baddeleyite-type hafnium oxide, Ni atom occupying a Hf lattice site, q = +2, S = 1, approximate C1 symmetry / DD-PBE0 on HSE06 geometries (remark: a lower, rearranged state exists) / spin population summed over all Hf atoms: -0.05 electrons / spin population summed over all Ni atoms: -0.04 electrons / spin population summed over all O atoms: 2.09 electrons